Calculated properties

ErPdSi [Pmmn] by r²SCAN (remark: metallic, and in good metals electrons carry most of the heat) => Pugh ratio (K/G) 2.10, v_l 4.72 km/s, sound velocity v_T (shear mode) 2.55 km/s, Debye velocity 2.85 km/s, T_Debye 322 K, minimum lattice thermal conductivity 0.79 W/mK
KCeNiS3 [Cmcm] by r²SCAN => m_e* along a 2.7 m0, electron effective mass along c 8.2 m0
K3Sr(BO3)2 [P-3m1] by r²SCAN => transport spin polarization P_t -100 %
Ba2Ga3Al4Sn [P-4m2] by r²SCAN => ΔE_f -0.4 eV/atom